Simulation summary

Calculations on gaseous TaCl4 (name: tantalum tetrachloride) with PBE0-D3(BJ)//ωB97X-D3(BJ) (remark: not checked against measurements) yield a vertical ionisation energy (VIE) of 7.63 eV, an adiabatic ionization energy of 7.13 eV and a vertical electron affinity of 1.56 eV.

With r²SCAN+rVV10, we obtain for an O atom (in C9H21O3Ti; bonded to C and Ti) of the adsorbed product of the step O-H* + Ti(OiPr)4 → O-Ti(OiPr)3* + iPrOH on hydroxylated monoclinic HfO2 (-111) facet with 2.3 terminal OH and 2.3 μ-OH groups per nm² (0.76 nm⁻² coverage) (remark: the product may have lower forms) an O-C bond distance of 1.41 Å, an O-Ti bond distance of 1.80 Å and a vertical distance above the highest heavy atom of the adsorbate-free surface of 2.4 Å.